crystal & symmetry & functional & remark & formation energy [eV/atom] \\
\hline
AgLiSn2Br6 & R3, rhombohedral & LDA & doubtful: it includes the strain energy of another functional's geometry & -1.03 \\